Simulation summary

crystal & space group & system & theory & remark & result \\
\hline
Ru & #194 & in tension along [0001], other stresses relaxed & r²SCAN & - & distance between the Ru-Ru neighbours that the load stretches most (at 0% tensile strain) 2.641 Å; distance between the Ru-Ru neighbours that the load stretches most (at 1% tensile strain) 2.656 Å; distance between the Ru-Ru neighbours that the load stretches most (at 2.5% tensile strain) 2.679 Å; distance between the Ru-Ru neighbours that the load stretches most (at 5% tensile strain) 2.719 Å \\
breakdown of MoO(C$_{2}$H$_{5}$)Cl$_{2}$ already adsorbed on molybdenum (110) into MoOCl$_{2}$* and C$_{2}$H$_{5}$* & - & - & harmonic transition-state theory on optB88-vdW//rev-vdW-DF2 & the same calculation in rev-vdW-DF2 missed its lab check on barriers; the saddle is mainly another motion than the bond's breaking; further bonds break past the saddle & log10 of the forward rate constant in s⁻¹ (200 °C) 9.0; log10 of the forward rate constant in s⁻¹ (300 °C) 9.6; log10 of the forward rate constant in s⁻¹ (400 °C) 10.0; log10 of the backward rate constant in s⁻¹ (300 °C, per site at unit coverages) 7.5 \\
Al$_{3}$Pd$_{2}$ & #164 & off-center substitutional C at the Al site, the 1a Al site & PBEsol + defect scattering theory & not checked against measurements & residual resistivity in the dilute limit (averaged over directions) 12.7 μΩ cm per at.% \\
free pair of neutral tantalum and rhenium atoms & - & lowest electronic state found, relative to the separate atoms & scalar-relativistic ωB97M-V & not checked against measurements; lacks spin-orbit coupling, which matters here & interaction energy (1.1 Å apart) 156.6 eV; interaction energy (1.2 Å apart) 92.63 eV; interaction energy (1.3 Å apart) 53.69 eV; interaction energy (1.4 Å apart) 29.88 eV; interaction energy (1.5 Å apart) 15.49 eV; interaction energy (1.6 Å apart) 7.009 eV \\
hydrogen transfer from adsorbed CH$_{3}$N to the Si-terminated HfSi(210) surface (b < c < a setting) to form adsorbed CH$_{2}$N & - & - & optB88-vdW//rev-vdW-DF2 & not checked against measurements & reaction energy (each species adsorbed separately) 0.60 eV \\
amorphous Al$_{2}$O$_{3}$ with 7.2 OH/nm² & - & reaction [C6H4N3]* + MoCl5 → Cl* + [C6H4N3]MoCl4 at a full inhibitor layer of benzotriazole (bound by benzotriazole + OH* → C6H4N3* + H2O; 3.6 per nm²), 1.11 nm² cell, gas at 10 Pa & transition-state theory on rev-vdW-DF2//r²SCAN+rVV10 & not checked against measurements; from a constrained structure, not a true saddle; one patch of a glass that a learned potential made; the slab has a lower form; with estimated vibrations & log10 of the net rate per site in s⁻¹, ignoring competing reactions (250 °C) -19.5; log10 of the net rate per site in s⁻¹, ignoring competing reactions (400 °C) -15.7; log10 of the net rate per site in s⁻¹, ignoring competing reactions (550 °C) -13.3 \\
Sn$_{3}$PtBa & #107 & r2SCAN structure & HSE06 + Boltzmann transport with a constant relaxation time & the same calculation in r2SCAN missed its lab check on Hall coefficients for a constant mean free path & ordinary weak-field Hall coefficient at 295 K (negative if electron-like) (field along a) 3.70 ×10⁻¹⁰ m³/C; ordinary weak-field Hall coefficient at 295 K (negative if electron-like) (field along c) 7.13 ×10⁻¹⁰ m³/C; ordinary weak-field Hall coefficient at 295 K (negative if electron-like) (averaged over directions) 4.84 ×10⁻¹⁰ m³/C \\
gas-phase reaction LaCl3(NMe3) → LaCl3 + NMe3 & - & - & ωB97M-V//PBE0-D3(BJ) & not checked against measurements & bond dissociation enthalpy at 298 K 140.7 kJ/mol; Gibbs energy of reaction at 298 K and 1 bar 91 kJ/mol; Gibbs energy of reaction at 500 K and 1 bar 55 kJ/mol; Gibbs energy of reaction at 700 K and 1 bar 19 kJ/mol \\
Σ79 (10 7 3)[-111] symmetric tilt grain boundary in fcc Cu & - & - & r²SCAN & - & shortest Cu-Cu distance 2.25 Å \\
the reaction CH3C(C)CH* → CH3CCH* + C* on Al/Sc-terminated Al3Sc(111) & - & - & harmonic transition-state theory on r²SCAN+rVV10//rev-vdW-DF2 & the same calculation in rev-vdW-DF2 missed its lab check on barriers; an adsorbed atom has sunk below the surface & log10 of the backward rate constant in s⁻¹ (300 °C, per site at unit coverages) -0.1 \\
bixbyite In$_{2}$O$_{3}$ & #206 & complex of a Mg atom occupying an In lattice site and an In vacancy defect, in the lowest form on its migration path & HSE06 & the pair may not be bound; a rival form or path lies close; not checked against measurements & lowest principal value of the elastic dipole (positive if it expands the crystal) (charge -4, Fermi level at the valence band top) 7.0 eV; middle principal value of the elastic dipole (positive if it expands the crystal) (charge -4, Fermi level at the valence band top) 7.9 eV; highest principal value of the elastic dipole (positive if it expands the crystal) (charge -4, Fermi level at the valence band top) 13.4 eV \\
wurtzite AlN with O on 6.25% of the anion sites and compensating vacancies on 2.08% of the cation sites & - & (0001) film at -2% biaxial strain, Al47N45O3 cell & PBEsol & not checked against measurements & lattice constant a 3.052 Å; lattice constant c 5.030 Å \\
the reaction CH3C(CH2)NCCH3* → CH3CNC(CH2)CH2* + H* on Al-terminated θ-CuAl2(001) & - & - & harmonic transition-state theory on optB88-vdW//rev-vdW-DF2 & the same calculation in rev-vdW-DF2 missed its lab check on barriers & log10 of the forward rate constant in s⁻¹ (200 °C) 2.2; log10 of the forward rate constant in s⁻¹ (300 °C) 4.1; log10 of the forward rate constant in s⁻¹ (400 °C) 5.4; log10 of the backward rate constant in s⁻¹ (300 °C, per site at unit coverages) 4.4 \\
(001) CuCl$_{2}$ & - & reaction Cu(hfac)* + Cl* + Hhfac(g) → Cu(hfac)2* + HCl(g) at a top Cu atom (originally bonded to 4 Cl), 1.67 nm² cell & HSE06-D3(BJ)//r²SCAN+rVV10 & not checked against measurements; a lower magnetic state may exist; its electronic state is in doubt & reaction energy of the ligand's uptake 0.49 eV \\
amorphous SiO$_{2}$ with 4.1 OH/nm² & - & band of the O-H stretch of hydrogen-bonded OH bonded to Si (one mode per cell) at the reacting site after the step O-H* + O-SiMe2(NMe2)* → (O)2SiMe2* + HNMe2 (earlier: SiMe2(NMe2)2 binds at O-H and loses NMe2 as HNMe2), 1.5 nm² cell & PBEsol & not checked against measurements; one small patch, and a learned potential made the glass; the product may have lower forms; rough, from few k-points & infrared intensity (per cell, summed over both in-plane directions) 1700 km/mol \\
an extra Ga atom in fluorosilicate glass (SiOF) with 7% F & - & Fermi level at mid-gap & r²SCAN & not checked against measurements; the glass is a bond-switching model & most stable charge state 1 e \\
the gas-phase dissociation GaMe2(OAc) → GaMe(OAc) + CH3 & - & - & PBE0-D3(BJ)//ωB97X-D3(BJ) & not checked against measurements & bond dissociation energy at 0 K 3.23 eV \\
bare NiSi (010) substrate (Pnma axes, b < a, c) & - & surface Ni atom (bonded to 5 Si, and to Se of the adsorbate; level with the adsorbate-free surface's top heavy atom) beside reacted H2Se (split into Se (on Ni and Si) and 2 × H (on Si)), coverage 0.89 per nm² & RPBE ΔSCF on r²SCAN+rVV10 geometries & its lab check passed, but had no case like this; the thin slab distorts; the surface is metastable, as it has a lower form; its calibration, in a metal, may not carry over; other products may be lower & core-level Ni 2p3/2 binding energy (from the Fermi level, calibrated to one measured line) 853.02 eV \\
amorphous InGaZnO$_{4}$ quenched at 3 K/ps & - & In atom (bonded to 5 O; 3.39 Å from the defect) at an O vacancy holding one H (charge -1; as H on metal; the missing O was bonded to 3 Ga; nearest metals Ga at 1.9 Å, Ga at 2.4 Å, Ga at 2.5 Å, Ga at 2.7 Å and Zn at 3.4 Å) & r²SCAN & not checked against measurements; a learned potential made the glass; it may ionize in a larger cell; metals trap two of the electrons, and in HSE06 such forms are almost never as stable as charge +1; without the cell's charged background, about 0.2 eV higher per unit of positive charge; with the core hole its sign may differ & initial-state In 1s binding-energy shift (relative to its element's mean in the defect-free film) -0.09 eV; initial-state In 1s binding-energy shift (relative to the same atom without the defect) -0.09 eV \\
diamond(100)(2×1) + 2.0 H/nm², adsorbed on the bare symmetric-dimer surface & - & removal of one surface atom as CH(g), 1.01 nm² cell & HSE06//r²SCAN+rVV10 & not checked against measurements; an upper bound; r2SCAN+rVV10's magnetism here may be an artefact & removal energy (at the easiest site found, with any ligands taken from the surface) 10.54 eV \\
PF$_{3}$ adlayer on the Si-terminated NiSi$_{2}$ (111) facet & - & 1.15 nm² cell & harmonic free energies on RPBE//rev-vdW-DF2 & not checked against measurements; rough, and ignores reactions & equilibrium coverage (200 °C, under 10 Pa of PF3) 0.0 per nm²; equilibrium coverage (300 °C, under 10 Pa of PF3) 0.0 per nm²; equilibrium coverage (400 °C, under 10 Pa of PF3) 0.0 per nm² \\
gas-phase dissociative electron attachment e⁻ + SnCp(OH) → SnCp + OH⁻ & - & - & B2GP-PLYP-D3(BJ)//ωB97X-D3(BJ) & not checked against measurements & thermochemical threshold energy at 0 K 2.28 eV \\
interstitial O near the interface of amorphous SiO2 on amorphous InGaZnO4 & - & 1.6 Å into the amorphous SiO2 from interface 2, bonded to 2 O at charge +2, bonded to 2 Si at charge -2 & TASK & one site in one model; not converged with the cell's size; its depth differs with its charge; the same calculation in HSE06 missed its lab check & effective correlation energy U (charge +1) 0.59 eV \\
Si$_{0.5}$Ge$_{0.5}$(100)-(2×1) slab whose dimer atoms each carry one H & - & O atom (in CH3O2; bonded to H and C) of reacted HCOOH (turned into CH3O2 (with H from the slab, on Si)), coverage 0.82 per nm² & HSE06 ΔSCF on r²SCAN+rVV10 geometries & one random arrangement of the alloy; other products may be lower & core-level O 1s binding energy (from the vacuum level of the adsorbate-free surface, calibrated to one measured line) 537.42 eV \\